DFT-LDA run on GeSi4 (C2/m), (100) surface, 11.3 Å film, hydrogen-capped finished: IP = 4.80 eV
HSE06@PBE run on Sn₃Ge₅S₃Se₅ (No. 6), sheet, 2-layer stack (remark: doubtful) finished: IP = 4.91 eV
LAK run on LuSc₂N₃ (010) (No. 71), 4.6 Å thick film finished: IP = 3.39 eV
DFT (PBE) run on GeSi₂C₂Sn (11-20) (No. 156), 3.5 Å thick film finished: IP = 4.59 eV